Computed values

rev-vdW-DF2 run on the reaction Rh(acac)(CO)2* → Rh(acac)(CO)* + CO* on Rh(211) precovered with 4.5 Si per nm², 1.78 nm² cell, acac: acetylacetonate finished: Rh-C distance in the transition state (breaking bond) = 2.30 Å, magnitude of the transition state's imaginary frequency (rigid slab) = 120 cm-1, net Bader charge on the adsorbate in the transition state = -1.89 e, zero-point correction to the forward barrier = -0.03 eV
r2SCAN on rescaled PBEsol geometries run on Co (P63/mmc), free-standing 1.34 nm diameter [0001] nanowire, 54 atoms per repeat (remark: this method missed its lab check on elements' work functions) finished: work function = 4.58 eV